Calculated properties

1. AlB3As4 (space group No. 215): PW91 (remark: doubtful: it includes the strain energy of another functional's geometry) formation energy referenced to the F-43m phases of BAs and AlAs 206.4 meV per atom
2. Y4Al2SnPbSi4 (space group No. 2): DFT (PBE) DOS within ~0.4 eV of EF 0.415 states/eV per atom
3. ordered In0.5Ga0.5Se (space group No. 6), nanosheet, N = 2 layers: HSE06@PBE EA 4.09 eV
4. ordered Ge0.1Si0.9 (space group No. 44): DFT (PBEsol) cell parameter a 3.868 Å, lattice parameter b 19.31 Å, length of lattice vector c 5.457 Å
5. wurtzite aluminum monophosphide (space group No. 186), (11-20) surface plane, thickness t = 7.8 Å: DFT (PBE) mean distance to the closest neighbouring atom 2.337 Å, separation of the film's two opposite outermost atomic planes 6.180 Å, smallest interatomic separation 2.313 Å
6. Zr2Ge2SeS (space group No. 99), neutral Ge antisite on the Zr site (next to 4 Ge, 4 S and 1 Se), 24 atoms per supercell: DFT (LDA) average outward displacement of the defect's nearest neighbors 0.042 Å, largest displacement of a host atom 0.073 Å
7. WTiO4 (space group No. 119), (100) surface plane, thickness t = 7.7 Å: DFT (LDA) (remark: doubtful) DOS within ~0.2 eV of EF 0.130 states/eV per atom
8. ordered KCl0.6Br0.4 (space group No. 12), neutral Br antisite on the Cl site (site 2 of 2), 30-atom cell, μi = μi(pure element): PET-OMat-S (machine-learned potential) ΔEf 0.47 eV
9. InTe (indium(II) telluride) (space group No. 187), nanosheet, number of layers: 1: PBE+D3(BJ) (remark: doubtful) conduction-band effective mass 0.15 m₀
10. C16 Zr2Ni (space group No. 140), Zr-site Ta, 1/16 substitution: DFT (PBE) DOS within ~0.4 eV of EF 1.155 states/eV per atom
11. β-tritin tetranitride (space group No. 176), N-site O (site 1 of 2), 1/16 substitution: DFT (PBEsol) cell parameter a 8.839 Å, length of lattice vector c 3.459 Å, avg. dopant–NN distance (3 neighbors) 2.091 Å, ΔV_atom/V_atom 0.875 %
12. Cs2PdHgICl5 (space group No. 107): PW91 (remark: doubtful: the cell and its end members may not have kept one structure) formation energy referenced to the I4/mmm phases of Cs2PdHgCl6 and Cs2PdHgI6 5.121 meV per atom
13. TaNb2P3 (space group No. 8), neutral Nb vacancy (site 2 of 4), 36-atom cell, μi = μi(pure element): WC (remark: doubtful: it includes the strain energy of another functional's geometry) ΔEf 4.63 eV
14. GaBAsSb (space group No. 160): DFT (PBEsol) formation energy 0.07 eV atom⁻¹
15. Cu2ZnSnS4 (copper zinc tin sulphide) (space group No. 82), Sn-site Al, 1/4 substitution: PW91 (remark: doubtful: it includes the strain energy of another functional's geometry) substitution energy -1.65 eV
16. LuTiN2 (space group No. 123): MACE-MPA-0 (machine-learned potential) average volume per atom 11.5 Å3/atom
17. MnGa4 (space group No. 229), neutral native Ga interstitial, 30 atoms per supercell: SCAN DOS within ~0.4 eV of EF 0.301 states/eV per atom, spin polarization near the Fermi level 3.66 %, net μ_spin per cell 0.526 Bohr magnetons, maximum atom-resolved spin moment 2.131 Bohr magnetons
18. Mo2STe3 (space group P3m1), neutral Mo vacancy (next to 3 S and 3 Te), 24-atom cell, from the pure elements: DFT (LDA) (remark: doubtful: it includes the strain energy of another functional's geometry) ΔEf 3.92 eV
19. Cs8Mg4SbAs3I4 (space group No. 1): AM05 (remark: doubtful: it includes the strain energy of another functional's geometry) formation energy -0.97 eV atom⁻¹
20. wurtzite AlN (space group P63mc), (10-10) surface, 10.8 Å film: DFT (PBE) surface energy per unit area 2.14 J/m^2
21. Cu2TlTe2 (space group I4/mmm): DFT (PBEsol) DOS within ~0.4 eV of EF 0.345 states/eV per atom
22. GeI2 (germanium(II) iodide), nanosheet: DFT (PBEsol) cell parameter a 4.196 Å, mean distance to the closest neighbouring atom 2.978 Å, distance between the outermost atomic planes 3.465 Å, mean interatomic distance between iodine and its 3 nearest neighbouring atoms 2.978 Å
23. B2 TiOs (space group Pm-3m), neutral Ti vacancy, 32-atom cell, Os-rich: PET-MAD-S 1.6 (machine-learned potential) ΔEf 3.11 eV
24. BaCdPF (space group No. 129): PW91 theoretical bandgap energy 1.13 eV